## BaAuNiSn2 [P4/nmm], (100) facet, 4.7 Å film
HISS+SOC results
remark: doubtful: it includes the strain energy of another functional's geometry
surface energy: 0.7 J/m²

## Ba3Au4 [Immm], (100) facet, 10.9 Å film
r2SCAN+D3(BJ) results
work function: 2.9 eV

## Ga2Al2P3Sb [Amm2], V_P^0 defect (site 2 of 2), 32-atom cell
HSE06 results
remark: doubtful: a hybrid seldom loses a moment, so this one has probably kept a false state from its start
calculated gap between filled and empty levels: 0.000 eV
net spin moment of the cell: 0.000 μB
largest spin moment on one atom: 0.000 μB

## TaSn2S4Se2 [Cm]
PET-MAD-S 1.6 (machine-learned potential) results
remark: doubtful: it includes the strain energy of another functional's geometry
formation energy: -0.6 eV per atom

## LiAgAl2S4 [I-4]
HSE06 results
volume: 21 Å³ per atom

## Nb2VWC3 [R3m], Nb_i^0 defect, 28-atom cell
WC results
remark: doubtful: a label or description may not fit the structure that was computed
density of states within about 0.4 eV of the Fermi level: 0.457 states/eV per atom

## Li2SrSe2 [P-3m1], (11-20) facet, 10.7 Å film
r²SCAN results
electron affinity: 1.8 eV

## SrCaMgP2, (110)-oriented film, about 8 Å thick (on the ordered crystal's own axes), with Cd for the outermost Ca
r²SCAN results
calculated smallest direct gap: 1.163 eV